DFT results

Task: estimate the HISS result for Ta₃Se₁₂I [P4/mnc, No. 128] (remark: doubtful: the cell's symmetry or starting geometry may have kept it from a lower structure).
Answer: calculated bandgap energy 0.80 eV

Task: estimate the DFT (PBEsol) result for the (010) face of Be₂CdSe₃ [Fdd2, No. 43] (slab thickness = 5.8 Å).
Answer: calculated bandgap energy 2.06 eV

Q: What does HSE06 hybrid DFT give for KNa₇O₄ [P3m1, No. 156]?
A: The calculated bandgap energy is 1.73 eV.

Q: What does HSE03 give for a (111) film of La6In2N (about 12 Å thick (on the ordered crystal's own axes), with Ga for the outermost In)?
A: The calculated bandgap energy is 0.00 eV.

Task: estimate the r2SCAN meta-GGA result for the (100) surface of CoSn2 [I4/mcm] (12.6 Å film).
Answer: calculated bandgap energy 0.00 eV

Q: What does DFT (PBEsol) give for Ag₃Br₅ [C2/m, No. 12]?
A: The calculated bandgap energy is 0.00 eV.

Task: estimate the HISS+SOC result for Co₂NbGe₂ [I4/mmm, No. 139].
Answer: calculated bandgap energy 0.00 eV

Task: estimate the HSEsol result for FePt₃Ga [C2/c, No. 15].
Answer: calculated bandgap energy 0.00 eV

Task: estimate the DD-PBE0 result for Cs₂H₄AsPO₈ [C2, No. 5].
Answer: calculated bandgap energy 8.71 eV

Task: estimate the HSE06 hybrid DFT result for the (101) face of BaAl₂Te₄ [P4/nbm, No. 125] (slab thickness = 7.8 Å).
Answer: calculated bandgap energy 2.67 eV

Q: What does HSE06 hybrid DFT give for Ni4Cu [I4/m]?
A: The calculated bandgap energy is 0.00 eV.

Task: estimate the HSE06 hybrid DFT result for SrGeV₂O₈ [C2/m, No. 12].
Answer: calculated bandgap energy 4.68 eV

Q: What does HISS give for a (100) surface slab of Sc₂ZrIn (~13 Å slab cut parallel to {110} of the tetragonal parent structure, with Li occupying the outermost Sc sites)?
A: The calculated bandgap energy is 0.00 eV.

Task: estimate the HSE06 hybrid DFT result for a sheet of MnPSe4 [C2/m] (1 layer).
Answer: calculated bandgap energy 0.00 eV

Task: estimate the r²SCAN+SOC result for the (11-20) face of BaVF₆ [R-3, No. 148] (slab thickness = 3.7 Å).
Answer: calculated bandgap energy 0.86 eV

Task: estimate the HSEsol result for Pd₂GeO₆ [C2/m, No. 12].
Answer: calculated bandgap energy 2.81 eV

Q: What does r2SCAN meta-GGA give for a (110) surface slab of Sr₂MgZn (t ≈ 8 Å, outermost Mg atoms replaced with Ga)?
A: The calculated bandgap energy is 0.00 eV.

Q: What does DFT (PBEsol) give for HgMg₃Te₄ [Pmm2, No. 25]?
A: The calculated bandgap energy is 1.33 eV.

Q: What does vdW-DF3-opt2 give for Sc₃Co₂Si₄ [C2/m, No. 12]?
A: The calculated bandgap energy is 0.00 eV.

Task: estimate the r2SCAN meta-GGA result for scandium sesquitelluride [R-3, No. 148].
Answer: calculated bandgap energy 0.59 eV

Q: What does HSE06 hybrid DFT give for the (001) face of La₂PdAs [Cmcm, No. 63] (slab thickness = 6.5 Å)?
A: The calculated bandgap energy is 0.00 eV.

Task: estimate the r2SCAN meta-GGA result for the (110) face of Sn₂SiGe₂ [C2/m, No. 12] (slab thickness = 9.7 Å).
Answer: calculated bandgap energy 0.00 eV

Task: estimate the AM05 result for the (110) surface of SrLa4Ag5 [P4/mmm] (5.3 Å film).
Answer: calculated bandgap energy 0.00 eV

Q: What does HSE06 hybrid DFT give for TiMoSeTe₃ [C2/m, No. 12]?
A: The calculated bandgap energy is 0.00 eV.

Task: estimate the HSE12 result for a (010) surface slab of Hf₃Pd₂NiGaAl₂ (approximately 12 Å in thickness, {10-10}-oriented in the parent hexagonal frame, copper in place of the outermost palladium).
Answer: calculated bandgap energy 0.00 eV

Q: What does HSE06 hybrid DFT give for BaVNiAs₂ [I-4m2, No. 119] (remark: doubtful)?
A: The calculated bandgap energy is 0.00 eV.

Task: estimate the HSE06 hybrid DFT result for MgScCu₂ [Fm-3m, No. 225].
Answer: calculated bandgap energy 0.00 eV

Q: What does HSE06 hybrid DFT give for the (010) face of Zr₅C₄N [Immm, No. 71] (slab thickness = 7.0 Å)?
A: The calculated bandgap energy is 0.00 eV.

Task: estimate the HSE06 hybrid DFT result for a (010) surface slab of BaIr₂Sn₂ (thickness ≈ 12 Å, indices referred to the ordered cell, Si substituted for the outermost Sn).
Answer: calculated bandgap energy 0.00 eV

Q: What does HSE12+SOC give for the (100) face of Pb₃CdS₄ [Imm2, No. 44] (slab thickness = 6.1 Å)?
A: The calculated bandgap energy is 1.18 eV.

Task: estimate the BEEF-vdW result for the (110) face of Pd₈In [I4/mmm, No. 139] (slab thickness = 11.8 Å).
Answer: calculated bandgap energy 0.00 eV

Q: What does HSE06 hybrid DFT give for the (100) face of Y₄N₃ [I4/mmm, No. 139] (slab thickness = 7.3 Å)?
A: The calculated bandgap energy is 0.00 eV.